crystal & space group & method & result \\
\hline
AgInZrS$_4$ & Imma & DFT-r2SCAN & electrons per atom (filled shells, Ag 4d) 9.8; band centre from the valence band top (filled shells, Ag 4d) -2.89 eV; electrons per atom (filled shells, In 5s) 0.9; band centre from the valence band top (filled shells, In 5s) -6.27 eV; electrons per atom (filled shells, In 5p) 1.5; electrons per atom (filled shells, Zr 4d) 2.5 \\
HfFe$_3$P$_2$ & C2/m & DFT-r2SCAN & electrons per atom (filled shells, Hf 5d) 3.3; band centre from the Fermi level (filled shells, Hf 5d) -3.43 eV; electrons per atom (filled shells, Fe 3d) 6.9; band centre from the Fermi level (filled shells, Fe 3d) -2.60 eV; electrons per atom (filled shells, P 3p) 3.7; band centre from the Fermi level (filled shells, P 3p) -5.57 eV \\
LaCuGa$_5$ & P4/mmm & DFT-r2SCAN & electrons per atom (filled shells, La 5d) 2.6; band centre from the Fermi level (filled shells, La 5d) -2.91 eV; electrons per atom (filled shells, La 4f) 0.2; band centre from the Fermi level (filled shells, La 4f) -1.41 eV; electrons per atom (filled shells, Cu 3d) 9.6; band centre from the Fermi level (filled shells, Cu 3d) -3.93 eV \\
C15H13Cl3N3NdO & P-1 & r²SCAN+rVV10 & electrons per atom (filled shells, C 2p) 2.8; band centre from the valence band top (filled shells, C 2p) -4.89 eV; electrons per atom (filled shells, O 2p) 5.0; band centre from the valence band top (filled shells, O 2p) -4.42 eV; electrons per atom (filled shells, Cl 3p) 5.6; band centre from the valence band top (filled shells, Cl 3p) -1.18 eV \\
AuSbTe$_2$ & R$\bar{3}$m & r²SCAN+rVV10 & electrons per atom (filled shells, Au 5d) 9.7; band centre from the Fermi level (filled shells, Au 5d) -4.39 eV; electrons per atom (filled shells, Sb 5s) 1.9; band centre from the Fermi level (filled shells, Sb 5s) -9.20 eV; electrons per atom (filled shells, Sb 5p) 2.9; band centre from the Fermi level (filled shells, Sb 5p) -3.65 eV \\
Tl$_2$PbZnBr$_6$ & P1 & r²SCAN+rVV10 & electrons per atom (filled shells, Zn 3d) 10; band centre from the valence band top (filled shells, Zn 3d) -5.90 eV; electrons per atom (filled shells, Br 4p) 5.5; band centre from the valence band top (filled shells, Br 4p) -1.54 eV \\
ScFe3Ge2 & P63/mmc & DFT-r2SCAN & electrons per atom (filled shells, Sc 3d) 2.0; band centre from the Fermi level (filled shells, Sc 3d) -2.09 eV; electrons per atom (filled shells, Fe 3d) 6.8; band centre from the Fermi level (filled shells, Fe 3d) -2.68 eV; electrons per atom (filled shells, Ge 4s) 1.5; band centre from the Fermi level (filled shells, Ge 4s) -9.53 eV \\
Pu$_3$F$_8$ & Pm$\bar{3}$m & r²SCAN+U & electrons per atom (filled shells, Pu 6d) 0.8; band centre from the Fermi level (filled shells, Pu 6d) -8.24 eV; electrons per atom (filled shells, Pu 5f) 5.5; band centre from the Fermi level (filled shells, Pu 5f) -1.77 eV; electrons per atom (filled shells, F 2p) 5.5; band centre from the Fermi level (filled shells, F 2p) -7.60 eV \\
KSr$_2$NpO$_5$ & Immm & r²SCAN+U & electrons per atom (filled shells, O 2p) 5.0; band centre from the valence band top (filled shells, O 2p) -2.89 eV \\
Ba$_3$CuFe$_2$O$_9$ & C2/m & r²SCAN+U & electrons per atom (filled shells, O 2p) 5.1; band centre from the Fermi level (filled shells, O 2p) -1.98 eV \\
Fr$_2$La$_6$N$_2$Te$_7$ & C2/m & r²SCAN+rVV10 & electrons per atom (filled shells, La 5d) 1.8; band centre from the valence band top (filled shells, La 5d) -2.15 eV; electrons per atom (filled shells, La 4f) 0.2; band centre from the valence band top (filled shells, La 4f) -0.96 eV; electrons per atom (filled shells, N 2p) 3.8; band centre from the valence band top (filled shells, N 2p) -1.40 eV \\
Cu$_{15}$Zn & P4/mmm & DFT-r2SCAN & electrons per atom (filled shells, Cu 3d) 9.8; band centre from the Fermi level (filled shells, Cu 3d) -3.08 eV; electrons per atom (filled shells, Zn 3d) 10; band centre from the Fermi level (filled shells, Zn 3d) -7.74 eV \\